Calculated properties

compound, space group, case, functional, remark, result
YInSe2S, Cm, -, rev-vdW-DF2, -, energy relative to the composition-weighted average of YInSe3 and YInS3 in their P3m1 forms 17.79 meV per atom
Sc8ZnPt15, "C2, #5", -, DFT-HSE06, -, density of states N(E) averaged over approximately EF ± 0.4 eV 0.201 states/eV per atom
hexagonal GaTe, P63/mmc, "Pd substituting for Ga, 1 in 16", MACE-MPA-0 (machine-learned potential), doubtful: it includes the strain energy of another functional's geometry, substitutional energy 0.58 eV
SrCa2ZnN, "Pmmm, #47", "O substitutional on N, on 1 of 6 sublattice sites", optPBE-vdW, -, density of states N(E) averaged over approximately EF ± 0.4 eV 0.686 states/eV per atom
Zr2AuAg, "I4/mmm, #139", -, PET-MAD-S 1.6 (machine-learned potential), -, compression modulus 106 GPa
CuSbS, "Pnma, #62", -, DFT-r2SCAN, -, E_form -0.21 eV/atom
Mg6CuGaO8, "P4/mmm, #123", "neutral Cu on the Mg site (site 1 of 3), simulation box of 32 atoms", DFT-r2SCAN, -, density of states N(E) averaged over approximately EF ± 0.4 eV 0.175 states/eV per atom
FeCo3Pd3(100) surface, "Imm2, #44", 4.0 Å thick film, DFT (LDA), -, density of states N(E) averaged over approximately EF ± 0.2 eV 1.263 states/eV per atom; spin polarization near the Fermi level -74.79 %; largest local magnetic moment (spin contribution) 3.124 Bohr magnetons
SrCr2P2, "I4/mmm, #139", "La substitutional on Sr, on 1 of 5 sublattice sites", DFT-PBEsol, -, density of states N(E) averaged over approximately EF ± 0.4 eV 0.722 states/eV per atom; total spin moment per cell 0.000 Bohr magnetons; largest local magnetic moment (spin contribution) 1.397 Bohr magnetons
Mn2Co4Ga2C, I4/mmm, -, DFT-r2SCAN, doubtful: it relaxed to a cell whose proportions differ from the given one's by over 8%; without LO-TO splitting, ω_max(Γ) 645 cm⁻¹
MgMoO4, "C2/c, #15", "freestanding sheet, 2 layers thick", MGGAC, -, IP 8.73 eV
Au4Sn2Bi3, C2/m, -, DFT-r2SCAN, -, calculated band gap 0.00 eV